First-principles data

ordered Sn0.25Ge0.375Si0.375 (Cm, monoclinic) by GFN1-xTB (tight binding) => V/N 25.1 Å³ per atom
NbCu2Ag (P4/mmm, tetragonal) by DFT (r2SCAN) (remark: doubtful) => phonon-induced electrical resistivity parallel to the basal plane at 300 K 21.12 micro-ohm cm, c-axis electron-phonon resistivity at 300 K 48.04 micro-ohm cm, total EPC strength λ 0.751